Computed values

DFT-PBEsol run on PdHf2Cr (Fm-3m, no. 225) (remark: doubtful) finished: average Fermi velocity = 2.383 10⁵ m/s
optB86b-vdW run on MgCu3 (Pm-3m, no. 221) (remark: doubtful) finished: average Fermi velocity = 10.53 10⁵ m/s